## Sn$_3$Pt$_2$ (space group P6$_3$/mmc, #194)
HSE03+SOC results
electronic DOS in a window of about ±0.4 eV centered on the Fermi energy: 0.275 states/eV per atom

## β-Nb$_2$C (space group P-31m, #162), B incorporated on the C sublattice (site 1 of 2), 16.7% B
vdW-DF3-opt2 results
electronic DOS in a window of about ±0.4 eV centered on the Fermi energy: 0.571 states/eV per atom

## Sn$_3$In$_5$ (space group P4/mmm, #123)
LDA results
electronic DOS in a window of about ±0.4 eV centered on the Fermi energy: 0.473 states/eV per atom

## Al$_3$Ti$_2$Hf$_4$C$_3$ (space group C2/c, #15)
HISS results
electronic DOS in a window of about ±0.4 eV centered on the Fermi energy: 0.255 states/eV per atom

## Th3P4-type Pa$_3$As$_4$, P incorporated on the As sublattice, 1 in 16
SG4 results
electronic DOS in a window of about ±0.4 eV centered on the Fermi energy: 1.442 states/eV per atom

## ZrHf$_3$C$_2$N$_2$ (space group C2/m, #12)
GGA-PBEsol results
electronic DOS in a window of about ±0.4 eV centered on the Fermi energy: 0.231 states/eV per atom

## BaLaTi2O6 (space group P4/mmm), Hf substituting for Ba, 1 in 4
r²SCAN results
electronic DOS in a window of about ±0.4 eV centered on the Fermi energy: 0.385 states/eV per atom

## Ge$_2$SbS$_3$ (space group P-1, #2), Te incorporated on the Sb sublattice, 1 in 6
rVV10 results
electronic DOS in a window of about ±0.4 eV centered on the Fermi energy: 0.194 states/eV per atom